Calculated properties

crystal, space group, method, calculated density [g/cm³], E_hull (compound itself excluded from the hull) [meV atom⁻¹]
KFeO2, C222, r2SCAN+U, 3.06, 112